{"compound": "isolated slab with 8 metal-atom layers built from bulk P42/nmc HfO2 in the (100) orientation", "system": "indexed on a 3.6 × 3.6 × 5.2 Å cell, 2×1 cell, bare", "method": "r2SCAN+rVV10", "remark": "not checked against measurements; it may have no barrier to the lower form; only metastable; the k-mesh can miss a band edge", "electron affinity from the bulk band edge for the surface with the higher vacuum level [eV]": 3.57, "electron affinity (EA) based on the bulk conduction band edge, on the side where the vacuum level is lower [eV]": 1.97}
{"compound": "slab model of the monoclinic ZrO2 (001) surface (P21/c, free-standing, 6 cation layers)", "system": "with 3 H2O taken up on each face per 27 Å² cell", "method": "HSE06 on r2SCAN+rVV10 geometries", "remark": "not checked against measurements; sensitive to the arrangement of H; the k-mesh can miss a band edge", "mean electron affinity χ of the two faces, referenced to the bulk conduction band minimum [eV]": 1.58}
{"compound": "substrate-free cubic CeO2 film (Fm-3m fluorite phase, (111) orientation, 6 cation layers)", "system": "1×2 cell, bare, doped with 2 Y for Ce and 1 O vacancy per 102 Å² cell, dopants in the outermost cation layer", "method": "one-shot HSE06 on r2SCAN+rVV10 orbitals and geometries", "remark": "not checked against measurements; one-shot gaps come out too wide in this compound; the k-mesh can miss a band edge", "χ (dopant-side surface) [eV]": 2.45, "electron affinity χ on the far side of the film [eV]": 2.76, "calculated band gap (counting any surface states) [eV]": 4.35}
{"compound": "slab model of the monoclinic Hf0.5Zr0.5O2 (010) surface (P21/c, free-standing, 6 cation layers)", "system": "Hf and Zr in alternate planes, with 1 × (3 O replaced by 2 N) on each face per 27 Å² cell", "method": "one-shot HSE06 on r2SCAN+rVV10 orbitals and geometries", "remark": "not checked against measurements; the k-mesh can miss a band edge", "electron affinity from the bulk band edge for the surface with the higher vacuum level [eV]": 1.52}
{"compound": "unsupported (110) slab of rutile TiO2 (space group P42/mnm) containing 6 cation layers", "system": "2×1 cell, bare, doped with 2 Sc for Ti and 1 O vacancy per 38 Å² cell, dopants in the middle layers", "method": "one-shot HSE06 on r2SCAN+rVV10 orbitals and geometries", "remark": "not checked against measurements; one-shot gaps come out too wide in this compound; the k-mesh can miss a band edge", "electron affinity of the surface with the higher vacuum level [eV]": 4.50, "depth of the conduction band minimum below the lower of the two surface vacuum levels [eV]": 4.39, "calculated band gap (counting any surface states) [eV]": 3.75}
{"compound": "a free-standing (001) film of 10 cation layers cut from rutile (P42/mnm) TiO2", "system": "2×2 cell, with 4 × (O replaced by 2 F) on each face per 84 Å² cell", "method": "r2SCAN+rVV10", "remark": "not checked against measurements; the k-mesh can miss a band edge", "mean electron affinity χ of the two faces, referenced to the bulk conduction band minimum [eV]": 6.42}
{"compound": "substrate-free cubic CeO2 film (Fm-3m fluorite phase, (111) orientation, 6 cation layers)", "system": "1×2 cell, bare, doped with 2 La for Ce and 1 O vacancy per 102 Å² cell, dopants in the outermost cation layer", "method": "one-shot HSE06 on r2SCAN+rVV10 orbitals and geometries", "remark": "not checked against measurements; one-shot gaps come out too wide in this compound; the k-mesh can miss a band edge", "χ (dopant-side surface) [eV]": 2.57, "electron affinity χ on the far side of the film [eV]": 2.76, "calculated band gap (counting any surface states) [eV]": 4.39}
{"compound": "a free-standing (111) film of 5 cation layers cut from cubic (fluorite, Fm-3m) CeO2", "system": "with 1 × (3 O replaced by 2 N) on each face per 51 Å² cell", "method": "r2SCAN+rVV10", "remark": "not checked against measurements; the k-mesh can miss a band edge", "mean electron affinity χ of the two faces, referenced to the bulk conduction band minimum [eV]": 3.54}
{"compound": "a free-standing (11-20) film of 6 cation layers cut from α (corundum, R-3c) Al2O3", "system": "indexed on a 4.8 × 4.8 × 13.0 Å cell, with 1 × (3 O replaced by 2 N) on each face per 36 Å² cell", "method": "r2SCAN+rVV10", "remark": "not checked against measurements; the k-mesh can miss a band edge", "mean electron affinity χ of the two faces, referenced to the bulk conduction band minimum [eV]": 0.45}
{"compound": "substrate-free cubic CeO2 film (Fm-3m fluorite phase, (111) orientation, 6 cation layers)", "system": "1×2 cell, bare, doped with 2 Gd for Ce and 1 O vacancy per 102 Å² cell, dopants in the outermost cation layer", "method": "one-shot HSE06 on r2SCAN+rVV10 orbitals and geometries", "remark": "not checked against measurements; one-shot gaps come out too wide in this compound; the k-mesh can miss a band edge; 4f levels left out", "χ (dopant-side surface) [eV]": 2.45, "electron affinity χ on the far side of the film [eV]": 2.76, "calculated band gap (counting any surface states) [eV]": 4.37}